DFT results

Calculations on a neutral cobalt vacancy (VCo) in CoFeBaP2 (I-4m2) (25-atom cell, from the pure elements) with PBEsol yield a formation energy of 2.0 eV.